HSE06 predicts that Ca2MgCo2 [#71] (remark: doubtful: the run may have ended in a false, metastable or unconverged electronic or spin state) has an E_f of 0.10 eV atom⁻¹.
TASK predicts that Ba3CaSe4 [P4/mmm] has a hole eff. mass (directional harmonic avg.) of 0.596 mₑ.